RPBE gives F2Sn(001) surface (P41212) (t_film = 10.7 Å) (remark: doubtful: it includes the strain energy of another functional's geometry) a surface energy of 0.1 J/m2.
PET-MAD-S 1.6 (machine-learned potential) predicts that Pb3SSeTe(11-20) surface (P3m1) (t_film = 6.6 Å) has a surface energy of 0.5 J/m2.
r2SCAN gives GeNbSi3Ti(100) surface (C2) (t_film = 6.3 Å) a surface energy of 1.9 J/m2.
PBEsol gives the (100) surface of TiTaSiGe (Pmmn) (7.2 Å film) (remark: doubtful: it includes the strain energy of another functional's geometry) a surface energy of 2.0 J/m2.
MACE-MPA-0 (machine-learned potential) predicts that SeSn3Te2(10-10) surface (P-3m1) (t_film = 3.8 Å) has a surface energy of 0.3 J/m2.
PBE gives Co3Pd(100) surface (Imm2) (t_film = 6.4 Å) (remark: doubtful: it includes the strain energy of another functional's geometry) a surface energy of 2.4 J/m2.
r2SCAN gives the (010) surface of lautite (AsCuS) (t_film = 3.8 Å) a surface energy of 0.4 J/m2.
PET-MAD-S 1.6 (machine-learned potential) predicts that the (110) surface of W2Mo (Cmme) (5.1 Å film) has a surface energy of 3.5 J/m2.
r2SCAN gives Bi2In2Ni3(001) surface (C2/m) (t_film = 15.4 Å) a surface energy of 0.8 J/m2.
PBEsol gives the (10-10) surface of MoIr (R-3m) (5.5 Å film) a surface energy of 3.1 J/m2.
PBEsol predicts that AgTe2Y(100) surface (P-421m) (t_film = 17.3 Å) has a surface energy of 0.5 J/m2.
r²SCAN+SOC gives AgAl3La(100) surface (I4mm) (t_film = 6.6 Å) (remark: doubtful: it includes the strain energy of another functional's geometry) a surface energy of 1.2 J/m2.